First-principles data

Crystal & Space group & Functional & Result \\
\hline
K4U3TiO12 & I4/mmm & r2SCAN+U & titanium 3d occupation number per atom 1.9; occupied Ti 3d band centre relative to the VBM -3.19 eV; oxygen 2p occupation number per atom 4.7; occupied O 2p band centre relative to the VBM -2.84 eV \\
Tl2Cr3O12 & Pbcn & DFT-r2SCAN & oxygen 2p occupation number per atom 4.7; occupied O 2p band centre relative to the VBM -2.00 eV \\
BaAu2AlSe4 & I222 & r2SCAN+rVV10 & barium 5p occupation number per atom 6.0; band center ε_5p − E_F of occupied Ba states -12.56 eV; gold 5d occupation number per atom 9.6; band center ε_5d − E_F of occupied Au states -3.65 eV; aluminum 3p occupation number per atom 1.7; selenium 4p occupation number per atom 4.8 \\
ZrNiRhPd & Pmmm & DFT-r2SCAN & palladium 4d occupation number per atom 9.2; band center ε_4d − E_F of occupied Pd states -3.60 eV \\
SrMgGa3 & Cmcm & DFT-r2SCAN & gallium 4s occupation number per atom 1.2; band center ε_4s − E_F of occupied Ga states -6.41 eV; gallium 4p occupation number per atom 2.7; band center ε_4p − E_F of occupied Ga states -2.24 eV \\
Na3LiP2O7 & C2221 & DFT-r2SCAN & phosphorus 3p occupation number per atom 1.1; occupied P 3p band centre relative to the VBM -4.72 eV; oxygen 2p occupation number per atom 5.1; occupied O 2p band centre relative to the VBM -2.37 eV \\
La2Pd3As & Fmmm & DFT-r2SCAN & lanthanum 5d occupation number per atom 1.9; band center ε_5d − E_F of occupied La states -2.54 eV; lanthanum 4f occupation number per atom 0.2; band center ε_4f − E_F of occupied La states -1.96 eV; palladium 4d occupation number per atom 9.3; band center ε_4d − E_F of occupied Pd states -2.98 eV \\
SrSe4Br6 & P-1 & r2SCAN+rVV10 & selenium 4p occupation number per atom 3.7; bromine 4p occupation number per atom 5.4; occupied Br 4p band centre relative to the VBM -1.51 eV \\
Mg5Au4Bi & P4/mmm & DFT-r2SCAN & gold 5d occupation number per atom 9.8; band center ε_5d − E_F of occupied Au states -5.10 eV; bismuth 6s occupation number per atom 1.9; band center ε_6s − E_F of occupied Bi states -11.13 eV; bismuth 6p occupation number per atom 3.8; band center ε_6p − E_F of occupied Bi states -3.10 eV \\
SrAuVTe3 & P21/m & r2SCAN+rVV10 & tellurium 5p occupation number per atom 4.8; band center ε_5p − E_F of occupied Te states -2.71 eV \\
CoGaF5 & C2/c & r2SCAN+U & fluorine 2p occupation number per atom 5.6; occupied F 2p band centre relative to the VBM -3.69 eV \\
KAlSb4 & Pnma & r2SCAN+rVV10 & potassium 3p occupation number per atom 6.0; occupied K 3p band centre relative to the VBM -14.73 eV; aluminum 3p occupation number per atom 2.0; antimony 5s occupation number per atom 1.7; occupied Sb 5s band centre relative to the VBM -9.03 eV; antimony 5p occupation number per atom 3.4 \\